Compound & Functional & Remark & E_TS − E_IS, with the reactants adsorbed separately as the initial state [eV] \\
\hline
the reaction RuCl2(CO)3* + Al* → RuCl(CO)3* + AlCl* on Ru(0001) & RPBE//rev-vdW-DF2 & - & 0.24 \\
the reaction N(CH3)2* + CH3OH* → HN(CH3)2* + CH3O* on Mo(111) & r2SCAN+rVV10//rev-vdW-DF2 & the same calculation in rev-vdW-DF2 missed its lab check & 0.40 \\
formation of C₂H₆* and Zn* from Zn(C₂H₅)* and H* on Rh(111) & RPBE//rev-vdW-DF2 & a lower path, on which other bonds change too, may exist & 1.38 \\
reaction Ir(EtCp)* + O* → Ir* + cyclo[C(CH2CH3)(O)CHCHCHCH]* on Ir(111) & r2SCAN+rVV10//rev-vdW-DF2 & the same calculation in rev-vdW-DF2 missed its lab check; the saddle is only one stage's, and another may be higher; the barrier may be too low, as DFT didn't follow the whole path; DFT didn't follow the whole path & 2.48 \\